Computed values

| Crystal | Symmetry | System | Method | Result |
|---|---|---|---|---|
| NiZnSb | F-43m | (110) surface, no spin | r2SCAN | surface energy 1.04 J/m2 |
| hexagonal Ir2SnB | P-62m | (0001) surface, slab: large | r2SCAN | adsorption energy of H by r2SCAN -0.50 eV; adsorption energy of S by r2SCAN -1.24 eV; adsorption energy of H less that of S by r2SCAN 0.73 eV |
| LiMg2Ni | Fm-3m | - | r2SCAN | bulk modulus 58 GPa |
| trigonal ZnBe2N2 | P-3m1 | - | a search for surface states (r²SCAN) | theoretical part of the gap that surface states fill 1.06 eV; theoretical reach of filled surface states into the gap 0.00 eV; theoretical reach of empty surface states into the gap 1.06 eV |
| cubic ordered TlBr0.25Cl0.75 | Im-3m | - | r²SCAN+rVV10 | bulk modulus 31 GPa |
| Sc6Zr2N7 | Fm-3m | - | r2SCAN | volume 12.4 Å³/atom |
| orthorhombic Ti2GeO6 | Pbcn | - | r2SCAN | electron self-trapping energy 0.28 eV; depth of the self-trapped electron's level 0.93 eV |
| monoclinic HgSn3SbAs | P21/m | - | r²SCAN+rVV10 | energy of formation 0.03 eV/atom |
| BiTaO4 | P-1 | (001) surface | r2SCAN | surface energy 0.74 J/m2 |
| orthorhombic TlAgSe2 | Pna21 | - | r²SCAN+rVV10 | shear modulus 11 GPa; Young's modulus 29 GPa |
| orthorhombic ZnAl2SeS3 | Pnma | substitutional phosphorus impurity at the sulfur site (P_S) | r²SCAN+rVV10, against HSE06's band edges | defect's acceptor level, above the valence-band top 0.56 eV; defect's deepest level, from the nearer band edge 0.56 eV |
| Li2Ni2Ga2Si | R-3m | - | PBEsol | shear modulus 60 GPa; Young's modulus 152 GPa |